Computed values

When the aqueous [MoOF5(OH)]²⁻ ion (spin singlet, pentagonal-bipyramidal coordination) is calculated with B3LYP-D4/C-PCM with 12 explicit outer waters, the average molybdenum–fluorine bond length is 1.986 Å, the average Mo–O distance to the oxo ligands is 1.703 Å, the average Mo–OH bond length is 1.977 Å, the number of hydrogen bonds accepted from the solute by outer-shell water molecules is 1 and the no. of H-bonds accepted from outer H₂O is 7. When aqueous [MoOF2(OH)3]²⁻ (octahedral, doublet) is calculated with B3LYP-D4/C-PCM with 12 explicit outer waters, the average molybdenum–fluorine bond length is 2.131 Å, the average Mo–O distance to the oxo ligands is 1.694 Å, the average Mo–OH bond length is 2.001 Å, the number of hydrogen bonds accepted from the solute by outer-shell water molecules is 3 and the no. of H-bonds accepted from outer H₂O is 9. When [MoF2(H2O)4]⁺ in aqueous solution (octahedral quartet, three unpaired electrons) is calculated with B3LYP-D4/C-PCM with 12 explicit outer waters, the average molybdenum–fluorine bond length is 2.029 Å, the Mo–water bond distance (avg.) is 2.159 Å, the number of hydrogen bonds accepted from the solute by outer-shell water molecules is 8 and the no. of H-bonds accepted from outer H₂O is 3. When [MoO2F4]3- in aqueous media (spin-1/2 octahedral complex) is calculated with B3LYP-D4/C-PCM with 12 explicit outer waters, the average molybdenum–fluorine bond length is 2.076 Å, the average Mo–O distance to the oxo ligands is 1.772 Å, the number of hydrogen bonds accepted from the solute by outer-shell water molecules is 0.00 and the no. of H-bonds accepted from outer H₂O is 11. When the aqueous [MoOF5]²⁻ ion (spin-1/2 octahedral complex) is calculated with B3LYP-D4/C-PCM with 12 explicit outer waters, the average molybdenum–fluorine bond length is 1.998 Å, the average Mo–O distance to the oxo ligands is 1.684 Å, the number of hydrogen bonds accepted from the solute by outer-shell water molecules is 0.00 and the no. of H-bonds accepted from outer H₂O is 6. When the aqueous [MoO3F2(H2O)]²⁻ ion (octahedral, spin multiplicity 1) is calculated with B3LYP-D4/C-PCM with 12 explicit outer waters, the average molybdenum–fluorine bond length is 2.103 Å, the average Mo–O distance to the oxo ligands is 1.749 Å, the Mo–water bond distance (avg.) is 2.336 Å, the number of hydrogen bonds accepted from the solute by outer-shell water molecules is 2 and the no. of H-bonds accepted from outer H₂O is 9. We ran B3LYP-D4/C-PCM with 12 explicit outer waters on aqueous [MoF2(OH)2(H2O)2] (octahedral, triplet) and found that its average molybdenum–fluorine bond length is 1.994 Å, its average Mo–OH bond length is 1.923 Å, its Mo–water bond distance (avg.) is 2.192 Å, its number of hydrogen bonds accepted from the solute by outer-shell water molecules is 5 and its no. of H-bonds accepted from outer H₂O is 4.